{"formula": "AlI4 adsorbed on the (110) facet of Al3Ta with Al as the terminating layer", "xc": "rev-vdW-DF2", "remark": "a bond is so stretched that an adsorbate may be little more than its pieces; some starts fell apart, so it may be short-lived", "d(Al_ads–Ta_surf), shortest [Å]": 2.72, "shortest adsorbate-surface Al-Al bond length [Å]": 3.00, "d(I_ads–Al_surf), shortest [Å]": 2.86, "intramolecular Al–I bond length of the adsorbed species [Å]": 2.63}